Crystal	System	Functional	Remark	Result
isolated slab with 6 metal-atom layers built from bulk ferroelectric Pca21 ZrO2 in the (001) orientation	polarization along the c axis, (1×2) surface cell, 1 O²⁻ added to the positive side and 1 removed from the negative side per 53 Å²	LDA on r2SCAN+rVV10 geometries	not checked against measurements; it may have no barrier to the lower form; only metastable	surface energy (mean of both faces) 2.04 J/m2; energy relative to the bulk monoclinic (P21/c) phase 606.2 meV per cation; vacuum level at the polarization's positive face minus that at its negative face -0.52 eV
free-standing (100) slab of antipolar orthorhombic (Pbca) Hf0.5Zr0.5O2 with 6 cation layers	Miller indices referred to a 10.0 × 5.2 × 5.1 Å cell, alternating Hf and Zr planes, under +3% biaxial strain, clean surfaces	LDA on r2SCAN+rVV10 geometries	not checked against measurements; it may have no barrier to the lower form; only metastable	surface energy (mean of both faces, relative to the equally strained crystal) 1.84 J/m2; energy relative to the bulk monoclinic (P21/c) phase without strain 682.0 meV per cation; magnitude of the difference between its faces' vacuum levels 0.00 eV
free-standing (100) slab of antipolar orthorhombic (Pbca) HfO2 with 6 cation layers	10.0 × 5.2 × 5.0 Å cell setting, -1.5% equibiaxial strain, adsorbate-free	LDA on r2SCAN+rVV10 geometries	not checked against measurements; it may have no barrier to the lower form; only metastable	surface energy (mean of both faces, relative to the equally strained crystal) 2.35 J/m2; energy relative to the bulk monoclinic (P21/c) phase without strain 653.9 meV per cation; magnitude of the difference between its faces' vacuum levels 0.35 eV
a free-standing (01-11) film of 6 cation layers cut from hexagonal (P-3m1) La2O3	indexed on a 3.9 × 3.9 × 6.1 Å cell, 2×1 cell, with 1 × (3 O replaced by 2 N) on each face per 55 Å² cell	r2SCAN+rVV10	not checked against measurements	surface energy (mean of both faces, relative to the crystal and free NH3 and H2O at 0 K) 3.06 J/m2; energy relative to the bulk hexagonal (P-3m1) phase and free NH3 and H2O at 0 K 871.7 meV per cation; energy change from the bare film (per 3 O replaced by 2 N, taking up NH3 and giving off H2O, negative if favorable) 7.276 eV; magnitude of the difference between its faces' vacuum levels 0.00 eV; change in ionisation energy from the bare film (from the bulk band edge, mean of both faces) -0.79 eV